crystal & symmetry & case & theory & remark & result \\
\hline
Ru(chd) adsorbed on Ru(0001) precovered with 1.9 C6H6 per nm² & - & 1.59 nm² cell, chd: 1,3-cyclohexadiene & rev-vdW-DF2 & this method missed its lab check on clean surfaces; the clean surface's cell may differ in width & weakening of adsorption relative to the clean surface (positive if weaker) 0.39 eV \\
adsorbed Al(CH3) on the Al/Ir-terminated (110) surface of IrAl & - & slab cell with a surface area of 1.02 nm² & optB88-vdW//rev-vdW-DF2 & not checked against measurements & E_f per adsorbate at 1.0 nm⁻² (average, referenced to Al(s), CH4(g) and H2(g)) -1.36 eV; E_f per adsorbate at 2.9 nm⁻² (average, referenced to Al(s), CH4(g) and H2(g)) -1.34 eV; E_f per adsorbate at 3.9 nm⁻² (average, referenced to Al(s), CH4(g) and H2(g)) -1.31 eV; E_f per adsorbate at 5.9 nm⁻² (average, referenced to Al(s), CH4(g) and H2(g)) -1.23 eV; E_f per adsorbate at 6.8 nm⁻² (average, referenced to Al(s), CH4(g) and H2(g)) -1.11 eV; E_f per adsorbate at 7.8 nm⁻² (average, referenced to Al(s), CH4(g) and H2(g)) -0.95 eV \\
non-crystalline InGaZnO4 formed by cooling at 270 kelvin per picosecond & - & O atom (bonded to 1 In and 3 Zn; to 1 In and 2 Zn without the defect; 3.32 Å from the defect) at an O vacancy (charge 0; the missing O was bonded to 2 In and 1 Ga; nearest metals In at 1.0 Å, In at 2.2 Å, Ga at 2.9 Å, Ga at 3.4 Å and Zn at 3.7 Å) & r²SCAN & such values missed their lab check; a learned potential made the glass; the structure isn't a minimum in HSE06 & nuclear quadrupole coupling constant C_Q of ¹⁷O 1.58 MHz; asymmetry η_Q of the quadrupole coupling tensor 0.78 \\
HfSiO4 & I41/amd & N on O's site, charge -1, atom: O with 1 Si at 1.64 Å and 2 Hf at 2.06 to 2.30 Å, 2.5 Å from the defect & r²SCAN & - & ground-state q_Bader(O) -1.48 e; defect-induced change in the Bader charge on oxygen 0.00 e \\
ZnO (P63mc) with Ge on 1.39% of the Zn sites (5.9×10²⁰ cm⁻³) & - & periodic array of neutral dopants, at the undoped r2SCAN lattice, no spin-orbit coupling & TASK on r²SCAN geometries & not checked against measurements & ratio of free-electron concentration to dopant concentration 2 \\
Hf2Si2O5N2 glass & - & reaction Si-O + HF → Si-F + H-O of one molecule with one Si-O bond, on average for 2 bonds taken as representative & rev-vdW-DF2 on r²SCAN+rVV10 geometries & barely checked against measurements; a learned potential made the glass; probably about 0.2 eV too low, to judge by coupled cluster on molecules; the search is unsure in glasses with a metal; many such bonds gave no path; the molecule may have easier ways to react; at some sites the attacked bond doesn't fully break; at some sites a higher saddle may lie on the way; at some sites it includes the molecule's move from another atom, where it may react more easily & barrier to reaction from the molecule's energetically most favourable state beside the bond 1.19 eV \\
gas-phase dissociative ionization e⁻ + Zn(OSiMe3) → Zn + OSiMe3⁺ (rearranged) + 2 e⁻ & - & - & CCSD(T)//ωB97X-D3(BJ) & not checked against measurements & thermochemical reaction threshold ΔE(0 K) 8.22 eV \\
monoclinic zirconium dioxide & No. 14 & Zr self-interstitial, ground-state structure at each charge state q & HSE06 & not checked against measurements & relaxation volume (charge state +3, electron reservoir at the VBM) 19.3 Å3; relaxation volume for q = +3, E_F at the CBM 17.6 Å3 \\
Si & Fd-3m & Pt on Si's site at the 90° Shockley partial, Burgers vector 1/6⟨112⟩, line along ⟨110⟩, glide plane (111), core structure: glide set, with the double-period reconstruction, one defect per 15.4 Å of line & r²SCAN & this method missed its lab check & E_b to the dislocation (E_b > 0 attractive), E_F − E_VBM = 0.07 eV 0.91 eV; E_b to the dislocation (E_b > 0 attractive), E_F − E_VBM = 0.59 eV 1.09 eV \\
Co on Mo's site beside a vacancy of S in free-standing monolayer 2H-MoS2 & - & - & rev-vdW-DF2 & not checked against measurements & formation energy when neutral (from hcp Co, bcc Mo and α-S) 4.95 eV \\
Li/In co-substituted wurtzite ZnO with cation-site fractions of 4.17% Li and 4.17% In & - & zero stress, single Zn44Li2In2O48 SQS, homogeneous polarization switching via the nonpolar h-BN-like phase & HSE06 on r²SCAN+rVV10 geometries & - & theoretical bandgap energy (at the transition state) 2.49 eV \\
(10-10)-oriented 180° domain wall in SiC with the wurtzite structure & - & (10-10) inversion domain boundary, IDB* structure, ε_xx = ε_yy = -4% with z ∥ c & r²SCAN+rVV10 & this method missed its lab check & expansion across the domain wall 1 pm \\